Simulation summary

otherwise H-covered Si(110), band of the antisymmetric Si-Cl stretch of Cl bonded to Si (one mode per cell) at the reacting site after the step SiHCl3(g) → SiHCl2* + Cl* (at two bonded surface atoms (bare Si and bare Si)), 1.3 nm² cell; r2SCAN+rVV10 (remark: not checked against measurements; this method's intensities are noisy on Si and Ge, and weak ones by twofold or more; the product may have lower forms); IR intensity per cell with the field normal to the surface 0.9 km/mol
amorphous SiO2 with 4.1 OH/nm², band of the bend of OH bonded to Si (mixed with the Si-O stretch of OH bonded to Si; motion of the slab's own bonds; the 2nd highest in wavenumber of 3 such; one mode per cell) at the reacting site before the step O-H* + SiMe3Cl → O-SiMe3* + HCl, 1.5 nm² cell; rev-vdW-DF2 (remark: not checked against measurements; one small patch, and a learned potential made the glass); IR intensity per cell with the field normal to the surface 8.4 km/mol